DFT results

GdTlSe2 in R-3m, (11-20) surface, 4.1 Å thick layer by DFT-HSE06 → maximum local spin moment 6.892 Bohr magnetons